With r2SCAN, we obtain for YMnIr (space group Imma) a reflectance at 450 nm of 49 %, a reflectance at 550 nm of 51 %, a reflectance at 633 nm of 56 % and a reflectance at 650 nm of 56 %.

With r2SCAN, we obtain for ScZrGe₂ (space group P2/c) a reflectance at 450 nm of 47 %, a reflectance at 550 nm of 47 %, a reflectance at 633 nm of 51 % and a reflectance at 650 nm of 51 %.